Simulation summary

Calculations on tetragonal Ti2CuAl8 (P4/mmm) with PBEsol yield a resistivity ρ at 300 K of 28 micro-ohm cm.
With PBEsol, we obtain for tetragonal TiNiSi4 (P4/mmm) (+0.8% biaxial strain in the (100) plane) a resistivity ρ at 300 K of 16 micro-ohm cm.
With PBEsol, we obtain for tetragonal Ti4GaGe (P4/mmm) a resistivity ρ at 300 K of 53 micro-ohm cm.
With r²SCAN, we obtain for Pd2Ge (P4/nmm) a resistivity ρ at 300 K of 29 micro-ohm cm.
With PBEsol, we obtain for tetragonal Ca3PdAg2 (P4/mmm) a resistivity ρ at 300 K of 12 micro-ohm cm.
Calculations on Zr2NbAg (P4/mmm) with PBEsol yield a resistivity ρ at 300 K of 39 micro-ohm cm.
With r²SCAN, we obtain for Sr2AgMg (Amm2) (on the lattice of Sr2AgZn) a resistivity ρ at 300 K of 26 micro-ohm cm.
Calculations on AuCuZn2 (Pmmn) with r²SCAN yield a resistivity ρ at 300 K of 6 micro-ohm cm.
With PBEsol, we obtain for tetragonal NbMoSi4 (P4/mmm) a resistivity ρ at 300 K of 17 micro-ohm cm.
Calculations on orthorhombic BaInAl2Ge (Imm2) with r²SCAN yield a resistivity ρ at 300 K of 31 micro-ohm cm.
With PBEsol, we obtain for rhombohedral Zr2Hf3Ir (R-3m) a resistivity ρ at 300 K of 49 micro-ohm cm.
With PBEsol, we obtain for tetragonal ScHfAg4 (P4/mmm) a resistivity ρ at 300 K of 31 micro-ohm cm.
Calculations on WMoRhAl9 (P312) with r²SCAN yield a resistivity ρ at 300 K of 45 micro-ohm cm.
With PBEsol, we obtain for MoSi2-type Ti2Zn a resistivity ρ at 300 K of 49 micro-ohm cm.
Calculations on tetragonal HfNbInAl (P4mm) with r²SCAN yield a resistivity ρ at 300 K of 19 micro-ohm cm.
Calculations on Zr2ZnIn (Cmmm) with r²SCAN yield a resistivity ρ at 300 K of 26 micro-ohm cm.
With r²SCAN, we obtain for hexagonal Ti4C2GeCd (P-6m2) a resistivity ρ at 300 K of 20 micro-ohm cm.
With PBEsol, we obtain for rhombohedral YHf2 (R-3m) a resistivity ρ at 300 K of 67 micro-ohm cm.
Calculations on hexagonal TaRu5 (P-62m) with PBEsol yield a resistivity ρ at 300 K of 29 micro-ohm cm.
With r²SCAN, we obtain for tetragonal NiCuIn4 (I422) a resistivity ρ at 300 K of 11 micro-ohm cm.
With r²SCAN, we obtain for tetragonal CaScSb (P4/nmm) (remark: doubtful) a resistivity ρ at 300 K of 87 micro-ohm cm.
With r²SCAN, we obtain for TiMo (Imma) a resistivity ρ at 300 K of 30 micro-ohm cm.
Calculations on Ti3GaAl2 (Cmmm) with r²SCAN yield a resistivity ρ at 300 K of 17 micro-ohm cm.
With r²SCAN, we obtain for tetragonal NbPd6Sb (P4/mmm) a resistivity ρ at 300 K of 41 micro-ohm cm.
With r²SCAN, we obtain for hexagonal Ti4GaC2P (P-6m2) a resistivity ρ at 300 K of 26 micro-ohm cm.
Calculations on hexagonal Ta2AlB (P63/mmc) with PBEsol yield a resistivity ρ at 300 K of 12 micro-ohm cm.
With r²SCAN, we obtain for trigonal Mo3Cu2Al3 (P3m1) a resistivity ρ at 300 K of 82 micro-ohm cm.
Calculations on orthorhombic ordered Hf0.5Ti0.5Si (Pmn21) with PBEsol yield a resistivity ρ at 300 K of 21 micro-ohm cm.
With r²SCAN, we obtain for trigonal ZrWNb2N4 (P3m1) a resistivity ρ at 300 K of 117 micro-ohm cm.
Calculations on rhombohedral WNb (R3) with PBEsol yield a resistivity ρ at 300 K of 66 micro-ohm cm.
Calculations on Ca2LaY (P4mm) with r²SCAN (remark: doubtful) yield a resistivity ρ at 300 K of 178 micro-ohm cm.
With r²SCAN, we obtain for tetragonal TaNb6Pd (I4/mmm) a resistivity ρ at 300 K of 26 micro-ohm cm.